Mn3FeSi4 (R3) was studied in r2SCAN, where its mean Bader charge (Mn) equals 0.18 e, its mean Bader charge (Fe) equals -0.18 e and its mean Bader charge (Si) equals -0.09 e.